DFT results

With r2SCAN+rVV10, we obtain for the 180° domain wall on (010) in polar orthorhombic (Pca21) Hf0.5Zr0.5O2 (with the tetragonal pattern reversed and the polar layers shifted by half a cell, cations ordered in planes that alternate along c) (remark: not checked against measurements) a domain wall energy of 376.4 mJ/m², a coherent domain-wall motion barrier per step, with O kept in its cation tetrahedron of 333.9 mJ/m², a cross-wall polarization change (O staying in its cation tetrahedron) of 107.8 μC cm⁻² and an expansion normal to the domain wall of 5 pm.